DFT results

| formula | symmetry | method | result | measured |
|---|---|---|---|---|
| Al1 Pd2 Sr2 | Fdd2, no. 43 | r²SCAN | resistivity at 300 K (a) 84 μΩ cm; resistivity at 300 K (b) 53 μΩ cm; resistivity at 300 K (c) 120 μΩ cm | - |
| SrGe2 | P-3m1 | r²SCAN | resistivity at 300 K (a) 44 μΩ cm; resistivity at 300 K (c) 120 μΩ cm | - |
| Si6 Ti2 V1 | C222, no. 21 | r²SCAN | resistivity at 300 K (a) 14 μΩ cm; resistivity at 300 K (b) 13 μΩ cm; resistivity at 300 K (c) 16 μΩ cm | - |
| Ga1 N1 Sc2 | R-3m, no. 166 | r²SCAN | resistivity at 300 K (a) 27 μΩ cm; resistivity at 300 K (c) 45 μΩ cm | - |
| Sb2 Sc3 Te1 | P6<sub>3</sub>/mmc, no. 194 | r²SCAN | resistivity at 300 K (a) 20 μΩ cm; resistivity at 300 K (c) 140 μΩ cm | - |
| Al1 Ni1 Y1 | P-62m, no. 189 | r²SCAN | resistivity at 300 K (a) 58 μΩ cm; resistivity at 300 K (c) 24 μΩ cm | - |
| N1 Ta1 Ti1 | P3m1, no. 156 | r²SCAN | resistivity at 300 K (a) 23 μΩ cm; resistivity at 300 K (c) 15 μΩ cm | - |
| Ba2 Mg5 Zn5 | Pmmm, no. 47 | r²SCAN | resistivity at 300 K (a) 17 μΩ cm; resistivity at 300 K (b) 40 μΩ cm; resistivity at 300 K (c) 38 μΩ cm | - |
| hcp Ti | - | r²SCAN | resistivity at 300 K (a) 48 μΩ cm; resistivity at 300 K (c) 46 μΩ cm | resistivity 45.4 μΩ cm (hexagonal, single crystal, in the basal plane, 298 K), resistivity 48 μΩ cm (hexagonal, single crystal, along c, 298 K) |
| B2 C1 Ni2 Th1 | I4/mmm, no. 139 | r²SCAN | resistivity at 300 K (a) 24 μΩ cm; resistivity at 300 K (c) 37 μΩ cm | - |
| Ge1 N3 Ti4 | P6<sub>3</sub>/mmc, no. 194 | r²SCAN | resistivity at 300 K (a) 30 μΩ cm; resistivity at 300 K (c) 38 μΩ cm | - |
| YbIn2 | P63/mmc | r²SCAN | resistivity at 300 K (a) 16 μΩ cm; resistivity at 300 K (c) 37 μΩ cm | - |
| Au2 In1 Y2 | P4/mbm, no. 127 | r²SCAN | resistivity at 300 K (a) 68 μΩ cm; resistivity at 300 K (c) 25 μΩ cm | - |
| Mg1 P1 Pd5 | P4/mmm, no. 123 | r²SCAN | resistivity at 300 K (a) 13 μΩ cm; resistivity at 300 K (c) 8.8 μΩ cm | - |
| Ir5 Mn1 | Cmmm, no. 65 | GGA-PBEsol | resistivity at 300 K (a) 10 μΩ cm; resistivity at 300 K (b) 14 μΩ cm; resistivity at 300 K (c) 8.8 μΩ cm | - |
| Ca1 Si1 Zn1 | P6<sub>3</sub>/mmc, no. 194 | r²SCAN | resistivity at 300 K (a) 67 μΩ cm; resistivity at 300 K (c) 130 μΩ cm | - |